crystal & system & method & remark & increase in s-electron count within the atomic sphere relative to the same atom without the defect \\
\hline
amorphous InGaZnO4 & In atom (with a share of the trapped electrons; neighbours O at 2.12, 2.15, 2.26 and 2.29 Å; nearest metal Zn at 2.99 Å; 2.86 Å from the defect) at interstitial H (charge -1; as a hydroxyl; nearest metals Zn at 2.6 Å, Zn at 2.7 Å, In at 2.7 Å, In at 2.9 Å and Zn at 3.4 Å) & r²SCAN & a learned potential made the glass; it may ionize in a larger cell; metals trap two of the electrons, and in HSE06 such forms are almost never as stable as charge +1 & 0.13 \\
glassy In2O3 & In atom (with a share of the trapped electrons; neighbours O at 2.07, 2.12, 2.20, 2.39 and 2.51 Å; nearest metal In at 2.87 Å; 1.84 Å from the defect) at an O vacancy (charge 0; the missing O was bonded to 4 In; nearest metals In at 1.6 Å, In at 1.8 Å, In at 2.2 Å, In at 2.5 Å and In at 3.6 Å) & r²SCAN & a learned potential made the glass & 0.07 \\
amorphous phase of In-Ga-Zn-O with 2:1:2 cation stoichiometry & In atom (with a share of the trapped electrons; neighbours O at 2.12, 2.13, 2.16 and 2.26 Å; nearest metal Zn at 3.07 Å; 1.88 Å from the defect) at an O vacancy (charge 0; the missing O was bonded to 3 In; nearest metals In at 1.8 Å, In at 1.9 Å, In at 2.5 Å, In at 3.2 Å and Zn at 3.5 Å) & r²SCAN & a learned potential made the glass & 0.06 \\
amorphous phase of In-Ga-Zn-O with 1:1:2 cation stoichiometry & In atom (with a share of the trapped electrons; neighbours O at 2.12, 2.20, 2.35, 2.39 and 2.44 Å; nearest metal In at 2.74 Å; 2.7 Å from the defect) at interstitial H (charge -1; as a hydroxyl; nearest metals Ga at 2.4 Å, In at 2.7 Å, In at 2.8 Å, Zn at 3.0 Å and In at 3.0 Å) & r²SCAN & a learned potential made the glass; it may ionize in a larger cell; metals trap two of the electrons, and in HSE06 such forms are almost never as stable as charge +1; includes a lasting rearrangement of the glass & 0.15 \\
amorphous In-Ga-Zn oxide (In:Ga:Zn = 1:2:1) & In atom (with a share of the trapped electrons; neighbours O at 2.16, 2.16 and 2.17 Å; nearest metal Ga at 2.75 Å; 1.55 Å from the defect) at an O vacancy (charge 0; the missing O was bonded to 1 In and 2 Ga; nearest metals In at 1.6 Å, Ga at 1.7 Å, Ga at 2.1 Å, Ga at 3.5 Å and Ga at 3.7 Å) & r²SCAN & a learned potential made the glass & 0.19 \\
non-crystalline In-Ga oxide of metal composition In:Ga = 1:1 & In atom (with a share of the trapped electrons; neighbours O at 2.08, 2.11 and 2.27 Å; nearest metal Ga at 2.65 Å; 1.47 Å from the defect) at an O vacancy holding one H (charge -1; as H on metal; the missing O was bonded to 1 In and 2 Ga; nearest metals In at 1.5 Å, Ga at 1.7 Å, Ga at 2.7 Å, Ga at 3.5 Å and In at 3.7 Å) & r²SCAN & a learned potential made the glass; metals trap two of the electrons, and in HSE06 such forms are almost never as stable as charge +1 & 0.19 \\
amorphous phase of In-Ga-Zn-O with 10:1:1 cation stoichiometry & In atom (with a share of the trapped electrons; neighbours O at 2.08, 2.13, 2.20 and 2.24 Å; nearest metal Zn at 2.85 Å; 2.09 Å from the defect) at an O vacancy (charge 0; the missing O was bonded to 3 In; nearest metals In at 2.0 Å, In at 2.1 Å, In at 2.3 Å, In at 2.9 Å and Zn at 3.2 Å) & r²SCAN & a learned potential made the glass; it may ionize in a larger cell & 0.07 \\
non-crystalline In-Zn oxide of metal composition In:Zn = 5:1 & In atom (with a share of the trapped electrons; neighbours O at 2.11, 2.16, 2.25, 2.34 and 2.62 Å; nearest metal In at 2.98 Å; 2.4 Å from the defect) at an O vacancy (charge 0; the missing O was bonded to 4 In; nearest metals In at 2.0 Å, In at 2.1 Å, In at 2.3 Å, In at 2.4 Å and In at 3.5 Å) & r²SCAN & a learned potential made the glass; it may ionize in a larger cell & 0.06 \\